Ba2Mn3As2O2 (I-4m2, no. 119), uniaxial strain ∥ [110]: -3% / GGA-PBE / net magnetic moment: 0.4 μB per atom
CoCu3 (R-3m, no. 166) / vdW-DF2 / net magnetic moment: 0.4 μB per atom
DyPtBi (F-43m, no. 216) / r²SCAN / net magnetic moment: 1.6 μB per atom
VBrCl (Cm, no. 8), uniaxial strain ∥ [100]: -1% / PBE+D3(BJ) / net magnetic moment: 0.0 μB per atom
Fe2PtPd (P4/mmm, no. 123) / optB88-vdW / net magnetic moment: 1.7 μB per atom
Fe4PtNi3 (C2/m, no. 12), ε_biax = +1.5% in the (001) plane, all other strains zero / GGA-PBE / net magnetic moment: 1.6 μB per atom
Mn6O11F (Amm2) / r²SCAN / net magnetic moment: 1.1 μB per atom
FeGa (Pm-3m, no. 221) / LDA / net magnetic moment: 0.3 μB per atom
Fe2Co2PdNi3 (Pmm2, no. 25) / GGA-PBEsol / net magnetic moment: 1.4 μB per atom
Co3Ni4Fe (P2/m, no. 10) / optB88-vdW / net magnetic moment: 1.2 μB per atom
MnCoNi4O8 (F-43m, no. 216) / PBE+U / net magnetic moment: 0.9 μB per atom
CrSe2 (chromium diselenide), two-dimensional crystal / GGA-PBE / net magnetic moment: 0.7 μB per atom